Computed values

Task: estimate the r2SCAN meta-GGA result for ThFeC (P4_2/mmc, tetragonal).
Answer: magnetic moment per atom 0.00 μB per atom

Q: What does r2SCAN meta-GGA give for HfBeB (P-6m2, hexagonal)?
A: The volume is 11.2 A^3/atom.

Q: What does at 2090 nm, r2SCAN carried to HSE06's gap by Miller's rule give for TlNbI3Br2Cl (P1, triclinic) (wavelength: 2090)?
A: The maximum phase-matched effective nonlinear coefficient at 2090 nm is 92.38 pm/V, the squared phase-matched non-linear coefficient over refractive index cubed at 2090 nm is 469.72 pm²/V², the Kurtz–Perry effective NLO coefficient dKP at a fundamental wavelength of 2090 nm is 93.69 pm/V and the max. d_SHG (all polarizations parallel, λ = 2090 nm) is 135.67 pm/V.

Q: What does r2SCAN meta-GGA give for the (041) surface of BiReO4 (Cmcm)?
A: The WF is 4.06 eV.

Task: estimate the r2SCAN meta-GGA result for Al3Ti4Ta2NbO20 (C2/m, monoclinic).
Answer: crystal density 4.90 g/cc, E_hull (compound itself excluded from the hull) 16 meV/atom and cohesive energy (E_coh) 6.84 eV/atom

Q: What does PBEsol, for the best-conducting or the mean polarisation give for LiSc3O3N (Pm-3m) (wavelength: 633, thickness: 10)?
A: The lowest plasmon energy for the most conductive or the average polarisation is 2.19 eV.

Task: estimate the r2SCAN meta-GGA result for RbSnBi (C222_1, orthorhombic).
Answer: volume 39.8 A^3/atom

Task: estimate the r2SCAN meta-GGA result for KNa2PO4 (P-421c).
Answer: dh 0.0 pC/N, maximum shear-mode piezoelectric charge coefficient 6.0 pC/N and max. thickness-shear k² 0.6 %

Q: What does Boltzmann equation in r2SCAN give for Be2BAsSeS (P3m1, trigonal) (temperature: 300)?
A: The κl,avg at room temperature (r²SCAN) is 101.2 W/m-K, the minimum over directions of the lattice thermal conductivity κl at room temperature from r2SCAN Boltzmann transport is 59.07 W/m-K, the ratio of maximum to minimum directional lattice thermal conductivity at room temperature from the Boltzmann transport equation with the r2SCAN functional is 2.07, the r2SCAN Boltzmann-equation mean phonon linewidth relative to frequency at room temperature is 0.19 % and the fractional contribution of intermode tunnelling to κph at room temperature from the phonon Boltzmann equation in r2SCAN is 0.13 %.

Q: What does r2SCAN meta-GGA give for Ba3LaAlTiO8 (Pc)?
A: The bulk modulus B0 is 84 GPa.

Q: What does r2SCAN meta-GGA give for Pd2Ga2Al (P-3m1, trigonal)?
A: The volume is 16.0 A^3/atom.

Q: What does HSE06 hybrid DFT give for In4S3 (Pnnm, orthorhombic)?
A: The computed smallest direct gap is 1.05 eV.

Task: estimate the r2SCAN+U result for GaVO4 (Cmcm, orthorhombic).
Answer: magnetic moment per atom 0.00 μB per atom

Q: What does r2SCAN+rVV10 give for Al3NbO6 (P6_3/mmc, hexagonal)?
A: The volume is 9.6 A^3/atom.

Task: estimate the r2SCAN meta-GGA result for CoTi4I3 (Amm2, orthorhombic).
Answer: lowest plasma frequency ωp along any direction 0.03 eV, intraband plasma frequency maximised over crystal directions 1.49 eV, ħω_p,a 1.49 eV, Drude plasma frequency for E ∥ b 1.27 eV, plasma energy along the c direction 0.03 eV and Fermi velocity (RMS average) 1.92 10⁵ m/s

Task: estimate the r2SCAN meta-GGA result for Sr2GaNbO6(210) (Fm-3m, cubic).
Answer: surface energy σ 1.40 J/m^2

Task: estimate the PBE0, of the electrons alone, at long wavelengths result for Cs2Rb3KTa2O8 (P1).
Answer: birefringence 0.009 and optical refractive index 1.596

Task: estimate the r2SCAN meta-GGA result for Be5Si3 (Cmcm, orthorhombic).
Answer: charge-current spin polarization Pj (majority spin positive) 0.00 %, lowest plasma frequency ωp along any direction 2.50 eV, intraband plasma frequency maximised over crystal directions 3.69 eV, ρλ 28.5 10⁻¹⁶ Ω m², resistivity times electron mean free path along the axis where the product is smallest 20.5 10⁻¹⁶ Ω m² and resistivity–mean free path product along the least favorable axis 49.6 10⁻¹⁶ Ω m²

Task: estimate the r2SCAN meta-GGA result for V2BeSi3 (C222_1, orthorhombic).
Answer: enthalpy of formation -0.34 eV/atom

Q: What does r2SCAN+U give for Cs3Mg3VW3O16 (R3c, rhombohedral)?
A: The volume is 17.9 A^3/atom.

Q: What does HSE06 hybrid DFT give for CsBaAsSe4 (Pnma, orthorhombic)?
A: The computed smallest direct gap is 1.14 eV.

Q: What does r2SCAN meta-GGA give for CsGe2Br5 (P1, triclinic)?
A: The r2SCAN electronic dielectric constant is 4.65.

Task: estimate the G0W0 from r2SCAN result for CaDy14ZrSe6S18 (C2, monoclinic) (gap: G0W0, wavelength: 589, thickness: 500) (remark: 4f levels left out).
Answer: computed Eg (G0W0, target gap for shifting the spectrum) 1.72 eV and one-shot GW band gap 1.72 eV

Task: estimate the Boltzmann equation in r2SCAN+rVV10 result for WO2 (P6_3/mmc, hexagonal) (temperature: 300).
Answer: isotropically averaged lattice contribution to the thermal conductivity at room temperature (vdW-corrected r2SCAN) 172.9 W/m-K, minimum over directions of the lattice thermal conductivity κl at room temperature from r2SCAN Boltzmann transport 2.68 W/m-K, ratio of maximum to minimum directional lattice thermal conductivity at room temperature from the Boltzmann transport equation with the r2SCAN functional 96.28, r2SCAN Boltzmann-equation mean phonon linewidth relative to frequency at room temperature 0.30 % and fractional contribution of intermode tunnelling to κph at room temperature from the phonon Boltzmann equation in r2SCAN 0.00 %